H2FeO2, sheet, -1% biaxial strain in its plane by LDA (remark: without LO-TO splitting) → maximum zone-center phonon frequency (no LO-TO splitting) 3566 cm^-1
GaAlP2 (R3m) by GFN1-xTB (tight binding) (remark: without LO-TO splitting) → maximum zone-center phonon frequency (no LO-TO splitting) 370 cm^-1